formula & system & functional & remark & thermochemical threshold at 0 K [eV] \\
\hline
gas-phase dissociative ionization e⁻ + IrMe3 → IrMe2⁺ + CH3 + 2 e⁻ & - & CCSD(T)//ωB97X-D3(BJ) & not checked against measurements; includes a large, rough spin-orbit shift & 10.65 \\
ionizing electron–PH(NH2) collision in the gas phase that yields the PH cation, a neutral NH2 fragment and 2 free electrons & - & r2SCAN-D4//ωB97X-D3(BJ) & not checked against measurements; a structure keeps a stray imaginary mode & 13.56 \\
gas-phase dissociative electron attachment e⁻ + GaH2(NEt2) → GaH2 + NEt2⁻ & - & CCSD(T)//ωB97X-D3(BJ) & not checked against measurements & 2.80 \\
gas-phase dissociative electron attachment e⁻ + Ti(tBu)Cl3 → Ti(tBu)Cl2⁻ (rearranged) + Cl & - & r2SCAN-D4//ωB97X-D3(BJ) & not checked against measurements & 3.22 \\
gas-phase dissociative electron attachment e⁻ + MoCpF2 → MoCpF⁻ + F & - & ωB97M-V//ωB97X-D3(BJ) & not checked against measurements; a ground state's spin is unsure & 4.28 \\
the gas-phase dissociative ionization e⁻ + MoH(CO)4 → Mo(CO)4 + H⁺ + 2 e⁻ & - & B2GP-PLYP-D3(BJ)//ωB97X-D3(BJ) & not checked against measurements & 15.08 \\
dissociative attachment of an electron to an isolated AlF3(py) molecule to give AlF2(py) and an atomic fluorine anion & py: pyridine & ωB97M-V//ωB97X-D3(BJ) & not checked against measurements & 3.88 \\
the gas-phase dissociative ionization e⁻ + Zr(SH) → Zr + SH⁺ + 2 e⁻ & - & r2SCAN-D4//ωB97X-D3(BJ) & not checked against measurements; a ground state's spin is unsure; an atom's spin-orbit lowering may be too small; the neutral has a lower form & 14.25 \\
gas-phase dissociative ionization e⁻ + Mo(MeCp)(NO) → Mo(MeCp)⁺ + NO + 2 e⁻ & - & PBE0-D3(BJ)//ωB97X-D3(BJ) & not checked against measurements; a ground state's spin is unsure & 9.15 \\
gas-phase ion-pair formation e⁻ + AlCl2(OEt) → AlCl2⁻ + OEt⁺ (rearranged) + e⁻ & - & ωB97M-V//ωB97X-D3(BJ) & not checked against measurements & 8.69 \\
gas-phase dissociative electron attachment e⁻ + SnMe3(OAc) → SnMe2(OAc)⁻ (rearranged) + CH3 & - & ωB97M-V//ωB97X-D3(BJ) & not checked against measurements & 0.79 \\
the gas-phase dissociative electron attachment e⁻ + Si(NSi2H6) → Si⁻ + NSi2H6 & - & PBE0-D3(BJ)//ωB97X-D3(BJ) & not checked against measurements & 3.00 \\
gas-phase DEA reaction RhCl(NH2) + e⁻ → Rh(NH2) + Cl⁻ & - & ωB97M-V//ωB97X-D3(BJ) & not checked against measurements; a ground state's spin is unsure & -0.22 \\
CH3⁻ + Cl dissociation channel of electron attachment to an isolated CH3Cl molecule & - & PBE0-D3(BJ)//ωB97X-D3(BJ) & not checked against measurements & 3.61 \\
gas-phase dissociative ionization e⁻ + GeCl2(NEt2) → GeCl2 + NEt2⁺ (rearranged) + 2 e⁻ & - & B2GP-PLYP-D3(BJ)//ωB97X-D3(BJ) & not checked against measurements & 6.38 \\
gas-phase dissociative electron attachment e⁻ + WCp2H2 → WCp2H⁻ + H & - & PBE0-D3(BJ)//ωB97X-D3(BJ) & not checked against measurements & 2.47 \\
gas-phase dissociative electron attachment e⁻ + c-C5H10 → C5H9 (SMILES [CH]1CCCC1) + H⁻ & parent molecule: cyclopentane & ωB97M-V//ωB97X-D3(BJ) & not checked against measurements & 3.29 \\
the gas-phase ion-pair formation e⁻ + CoOCl2 → CoOCl⁺ + Cl⁻ + e⁻ & - & B2GP-PLYP-D3(BJ)//ωB97X-D3(BJ) & not checked against measurements; a ground state's spin is unsure; spin-contaminated; an electronic state is unsure & 9.49 \\
gas-phase ion-pair formation e⁻ + Mn(MeCp)(CO)2 → Mn(MeCp)(CO)⁻ + CO⁺ + e⁻ & - & PBE0-D3(BJ)//ωB97X-D3(BJ) & not checked against measurements; a ground state's spin is unsure & 14.52 \\
the gas-phase dissociative ionization e⁻ + YEtCl2 → YCl2⁺ + C2H5 + 2 e⁻ & - & CCSD(T)//ωB97X-D3(BJ) & not checked against measurements & 9.46 \\
the gas-phase dissociative ionization e⁻ + Ir(allyl)(CO) → Ir(CO)⁺ + allyl + 2 e⁻ & - & CCSD(T)//ωB97X-D3(BJ) & not checked against measurements; a large triples correction & 11.70 \\
the gas-phase dissociative electron attachment e⁻ + GaMe(SiMe3) → GaMe + SiMe3⁻ & - & r2SCAN-D4//ωB97X-D3(BJ) & not checked against measurements & 0.62 \\
the gas-phase dissociative ionization e⁻ + HfCl2(NH3) → HfCl(NH3)⁺ + Cl + 2 e⁻ & - & ωB97M-V//ωB97X-D3(BJ) & not checked against measurements; spin-contaminated & 10.76 \\
gas-phase dissociative ionization e⁻ + Fe(C4H6)(CO) → Fe(CO)⁺ + 1,3-C4H6 + 2 e⁻ & ligand: butadiene & B2GP-PLYP-D3(BJ)//ωB97X-D3(BJ) & not checked against measurements & 8.88 \\